First-principles data

Within HSE12s, the (001) surface of Ir2RhAl8 (Immm) (5.7 Å film) is found to have a calculated band-gap energy of 0.00 eV.